Calculated properties

1. Au (fcc) sigma-7 (321)[-111] symmetric tilt grain boundary with Sn solute, solute replacing Au at 2.6 Å from the GB plane, coverage of 1 atom per 0.95 nm²: r²SCAN (remark: this method missed its lab check) impurity segregation energy with respect to the substitutional position in bulk Au (negative = attractive) -0.23 eV